Computed values

a parallel bilayer of SnS2 on GaSe sliding from AbbA BcA to AbbA CaB stacking, sites lettered from the bottom, anions in capitals, strained to a common lattice | LDA (remark: not checked against measurements) | a 3.664 Å | change in the electrostatic potential jump, upper minus lower vacuum 109.5 mV | half the magnitude of the change in 2D out-of-plane polarization on switching 0.485 pC/m | sliding barrier (out of AbbA BcA stacking) 22.66 meV per unit cell | sliding barrier per area (out of AbbA BcA stacking) 1.949 meV/Å² | sliding barrier (out of AbbA CaB stacking) 12.21 meV per unit cell
clean Cu(111), (cyclopentadienyl)tris(dimethylamido)hafnium adsorbed on a full inhibitor layer of benzotriazole (bound by benzotriazole → C6H4N3* + ½ H2; 4.7 per nm²), less one molecule per cell,, 1.48 nm² supercell | transition-state theory on r2SCAN+rVV10 (remark: not checked against measurements; with estimated vibrations) | molecular desorption activation energy from the local Arrhenius slope at 250 °C 0.72 eV | log10 of the frequency factor for molecular desorption in s⁻¹ at 250 °C 19.1 | log10 k$_{des}$ (k$_{des}$ in s⁻¹) for desorption of the intact molecule at 150 °C 10.5 | log10 k$_{des}$ (k$_{des}$ in s⁻¹) for desorption of the intact molecule at 250 °C 12.2